Calculated properties

Q: What does r2SCAN+rVV10 give for a gain peak (mostly the O-H stretch of OH bonded to Hf; the lower in wavenumber of 2 such) in the infrared difference spectrum (after less before, reacting groups only, field normal to the surface, 20 cm-1 line width) of the step O-Hf(NEtMe)(OH)2* + H2O → O-Hf(OH)3* + HNEtMe (earlier: Hf(NEtMe)4 binds at O-H and loses NEtMe as HNEtMe, then H2O replaces the grafted group's NEtMe with OH, releasing HNEtMe (twice)) on α-cristobalite SiO2(101) with 4.9 single silanols per nm² (1.6 nm² cell) (remark: not checked against measurements; the product may have lower forms)?
A: The IR intensity gain per cell, expressed as a single line of equal peak height is 17 km/mol.